DFT-PBEsol predicts that LaOs<sub>4</sub>As<sub>12</sub> [#204] (uniaxial [111] strain of -2.4%, laterally clamped) has a calculated energy gap of 0.00 eV. Experimentally, unstrained LaOs4As12 (filled skutterudite, Im-3) has a band gap of 0 eV (a metal, no gap).

DFT-HSE06 gives ErSH [#187] (remark: doubtful) a calculated energy gap of 1.81 eV.

PBE0-1/3 gives C4H7BrINTe2 [Cc] a calculated energy gap of 4.01 eV.

PBEsol+DMFT gives Lu<sub>2</sub>IrCo [#123] (at a pressure of 10 GPa) a calculated energy gap of 0.00 eV.

evGW0@r2SCAN predicts that CsLiZrF<sub>6</sub> [#149] has a calculated energy gap of 11.07 eV.

DFT (LDA) predicts that V<sub>2</sub>Fe [#139] has a calculated energy gap of 0.00 eV.

DFT-HSE06 predicts that CsMg4N2As [P4/mmm] has a calculated energy gap of 1.15 eV.

DFT-HSE06 predicts that RuRhP [F-43m] has a calculated energy gap of 0.00 eV.

vdW-DF2 gives Zr<sub>6</sub>CN<sub>5</sub> [#12] (+2% axial strain in the [010] direction) a calculated energy gap of 0.00 eV.

PBEsol+DMFT predicts that C<sub>12</sub>H<sub>12</sub>Br<sub>4</sub>CuN<sub>2</sub> [#2] (-0.8% (100) biaxial strain) has a calculated energy gap of 0.00 eV.

HSE12 predicts that ZrWGe [P4/nmm] has a calculated energy gap of 0.00 eV.

DFT (LDA) predicts that CaIr<sub>5</sub> [#191] (lattice fixed to that of CaCo<sub>5</sub>) has a calculated energy gap of 0.00 eV.